ligand-exchange intermediate for ReF6(g) + AlH3(g) → ReHF5(g) + AlH2F(g), doublet, old and new bonds both present
functional: ωB97X-D3(BJ)
Al-F distance (bond that the reaction forms): 1.76 Å
Al-F Mayer bond order (bond that the reaction forms): 0.70

initial complex formed between Al(NH2)2F and NH3 in the gas phase before protolytic cleavage to Al(NH2)3 and HF, singlet spin state
functional: ωB97X-D3(BJ)
Al-F distance (bond that the reaction breaks): 1.69 Å
Al-F Mayer bond order (bond that the reaction breaks): 1.02
H-N distance (bond that the reaction breaks): 1.02 Å
H-N Mayer bond order (bond that the reaction breaks): 0.96
Al-N distance (bond that the reaction forms): 2.04 Å
Al-N Mayer bond order (bond that the reaction forms): 0.53